Computed values

Crystal  Case  Functional  Remark  Zr 3d5/2 XPS binding energy referred to the vacuum level of the surface before adsorption and calibrated to a single measured peak [eV]
hydroxylated monoclinic ZrO₂(-111) surface (4.5 bridging OH/nm²)  surface Zr atom (bonded to 6 O, and to O of the adsorbate; 1.8 Å below the adsorbate-free surface's top heavy atom) beside reacted MeSO3H (split into CH3O3S (on Zr) and H (on O)), coverage 0.75 per nm²  r2SCAN ΔSCF on r2SCAN+rVV10 geometries  its lab check passed, but had no case like this; its calibration, in a metal, may not carry over; other products may be lower; less sure for a transition metal in a compound  186.27